First-principles data

* Si3N4, recoiling N atom, β-Si3N4 structure, on a threefold axis, bonded to 3 Si, 182-atom cell at 0 K, kicked along [-0.01 0.26 -0.26 -1], 64° from pointing at a bonded neighbour, on a line that passes 1.5 Å from the N atom 2.4 Å ahead, one trajectory after a recoil of 17.2 eV: r2SCAN molecular dynamics PKA displacement at t = 2.97 fs 0.45 Å, PKA displacement at t = 3.74 fs 0.56 Å, PKA displacement at t = 5.36 fs 0.78 Å, PKA displacement at t = 8.02 fs 1.11 Å, PKA displacement at t = 12.28 fs 1.54 Å, PKA displacement at t = 18.43 fs 1.96 Å
* aluminum oxide Al2O3, Al primary knock-on atom (PKA), corundum structure, PKA coordinated by 6 O, 190-atom supercell, T = 0 K, recoil direction about 3° from [10-10] and 37° from the direction to a bonded neighbor, impact parameter 0.6 Å with the Al atom 2.7 Å ahead, single trajectory at a PKA energy of 88.7 eV: r2SCAN molecular dynamics PKA displacement at t = 36.94 fs 2.75 Å, PKA displacement at t = 55.06 fs 2.99 Å, PKA displacement at t = 80.71 fs 2.81 Å, PKA displacement at t = 120.88 fs 2.63 Å, PKA displacement at t = 183.01 fs 2.50 Å, PKA displacement at t = 272.68 fs 2.60 Å
* hafnium oxide HfO2, O primary knock-on atom (PKA), 192-atom monoclinic baddeleyite cell at 0 K, a < b < c setting, β = 99°, one event with 20.6 eV transferred to an atom bound to 4 Hf, knocked approximately 3° away from [-100] and 43° away from a bonded neighbour, with the O atom 2.2 Å ahead lying 1.2 Å off the initial line of flight: r2SCAN molecular dynamics (remark: may be off, as a trajectory didn't conserve energy well) PKA displacement at t = 313.05 fs 3.63 Å, PKA displacement at t = 470.55 fs 3.62 Å
* magnesium oxide MgO (space group Fm-3m), O primary knock-on atom (PKA), E_PKA = 35.7 eV, one run, T = 0 K, 184 atoms, CN = 6 (Mg), initial velocity along [-0.38 0.53 1], 33° off the PKA→bonded neighbor vector, impact parameter b = 1.1 Å to Mg 1.8 Å ahead: r2SCAN molecular dynamics PKA displacement at t = 28.38 fs 2.89 Å, PKA displacement at t = 42.57 fs 3.18 Å, PKA displacement at t = 62.66 fs 3.37 Å, PKA displacement at t = 93.98 fs 2.94 Å, PKA displacement at t = 140.87 fs 2.84 Å, PKA displacement at t = 209.51 fs 2.95 Å
* ordered Si0.5Ge0.5 (space group F-43m), Si primary knock-on atom (PKA), E_PKA = 20.6 eV, one run, T = 0 K, 144 atoms, CN = 4 (Ge), initial velocity along [-1 -0.72 0.65], 11° off the PKA→bonded neighbor vector, impact parameter b = 0.5 Å to Ge 2.4 Å ahead: r2SCAN molecular dynamics PKA displacement at t = 36.88 fs 0.81 Å, PKA displacement at t = 56.29 fs 0.39 Å, PKA displacement at t = 82.65 fs 0.33 Å, PKA displacement at t = 123.21 fs 1.50 Å, PKA displacement at t = 186.91 fs 2.65 Å, PKA displacement at t = 279.3 fs 2.67 Å
* Si (space group Fd-3m), recoiling Si atom, bonded to 4 Si, 144-atom cell at 0 K, kicked along [0.77 -1 0.16], 43° from pointing at a bonded neighbour, on a line that passes 0.7 Å from the Si atom 3.8 Å ahead, one trajectory after a recoil of 14.3 eV: r2SCAN molecular dynamics PKA displacement at t = 3.42 fs 0.34 Å, PKA displacement at t = 5.77 fs 0.56 Å, PKA displacement at t = 8.25 fs 0.78 Å, PKA displacement at t = 10.9 fs 1.00 Å, PKA displacement at t = 16.7 fs 1.43 Å, PKA displacement at t = 24.54 fs 1.96 Å